Calculated properties

Crystal & Space group & Case & Theory & Remark & DFT-RPBE transition state energy for dissociative chemisorption of N2 [eV] \\
\hline
Mn24Ni5 & C2 & (001) surface & RPBE & on (001), next to Mn, at a higher saddle than the lowest, with the bond at 1.17 Å & 0.314 \\
antiperovskite Ca3GeN (100) surface & - & - & RPBE & on the CaGe side of (100), next to Ca and Ge, at a higher saddle than the lowest, with the bond at 1.84 Å & 1.434 \\
C40 niobium digermanide (0001) surface & - & - & RPBE & on (0001), next to Ge and Nb, at a higher saddle than the lowest, with the bond at 1.94 Å & 2.046 \\
cubic intermetallic WPt (111) surface & Fd-3m & - & RPBE & on the W3Pt side of (111), nearest to W, at a higher saddle than the lowest, with the bond at 1.16 Å & -0.041 \\